DFT results

DFT-r2SCAN predicts that one impact of a neutral 6.8 eV Xe atom on uncovered Pt(111) substrate (projectile launched 45° from the normal, aimed to miss one top-layer platinum atom by 1.40 Å and another by 1.12 Å, 0 K substrate, taken when the projectile feels the strongest force) (remark: not checked against measurements; one trajectory, not a mean) has a potential energy change ΔE_pot from the resting slab and far-off projectile of 2.73 eV.
r²SCAN+rVV10 on r²SCAN geometries predicts that one impact of a neutral 25 eV H atom on clean m-HfO₂(1̄11) (incident along the normal, on a line that passes 0.80 Å from O 1.2 Å below the top and 1.59 Å from Hf 1.2 Å below the top, slab at 0 K, at the moment of the greatest force on the projectile) (remark: not checked against measurements; one trajectory, not a mean) has a potential energy change ΔE_pot from the resting slab and far-off projectile of 8.69 eV.
DFT-r2SCAN predicts that one impact of a neutral 5 eV H atom on a-SiO₂ (free OH areal density 1.4 nm⁻²) (incident along the normal, aimed at a point 0.1 Å from the highest Si atom, on a line that passes 1.28 Å from O at the top and 1.96 Å from H 0.1 Å above the top, slab at 0 K, at the moment of the greatest force on the projectile) (remark: not checked against measurements; one trajectory, not a mean; a learned potential made the glass) has a potential energy change ΔE_pot from the resting slab and far-off projectile of 4.40 eV.
DFT-r2SCAN predicts that one impact of a neutral 15 eV Ar atom on adsorbate-free buckled-dimer Si(100)-p(2×2) surface (incident along the normal, on a line that passes 1.79 Å from Si at the top and 0.84 Å from Si 1.4 Å below the top, slab at 0 K, at the moment of the greatest force on the projectile) (remark: not checked against measurements; one trajectory, not a mean) has a potential energy change ΔE_pot from the resting slab and far-off projectile of 5.70 eV.
PBEsol on r²SCAN geometries predicts that one impact of a neutral 8 eV He atom on uncovered W(100) substrate (incident along the normal, on a line that passes 1.86 Å from W at the top and 1.99 Å from W at the top, slab at 0 K, at the moment of the greatest force on the projectile) (remark: not checked against measurements; one trajectory, not a mean) has a potential energy change ΔE_pot from the resting slab and far-off projectile of 6.11 eV.
PBEsol on r²SCAN geometries gives one impact of a neutral 5 eV Ar atom on graphite(0001) (incident at 45° from the normal, on a line that passes 1.90 Å from C at the top and 1.47 Å from C at the top, slab at 0 K, at the moment of the greatest force on the projectile) (remark: not checked against measurements; one trajectory, not a mean) a potential energy change ΔE_pot from the resting slab and far-off projectile of 1.61 eV.